Q: What does r²SCAN+rVV10 give for In₃Lu₂P₅ (No. 156)?
A: The average volume per atom is 24 A^3/atom.

Q: What does HSE06 with spin-orbit coupling give for Sn₂SrSb₂As₄ (No. 164)?
A: The E_inv (HSE06, negative for inverted bands) is -0.79 eV.

Task: estimate the r²SCAN+rVV10 result for TiHfSe₃ (No. 2).
Answer: average volume per atom 22 A^3/atom

Task: estimate the r²SCAN+rVV10 result for VIrBi₂Te₆ (No. 143) (remark: the magnetic order is undecided).
Answer: max. atomic moment 2.72 μB, magnetization 0.02 T, Fermi-level spin polarization magnitude 15 % and lowest energy among non-FM spin configurations, referenced to FM 0.0 meV per magnetic atom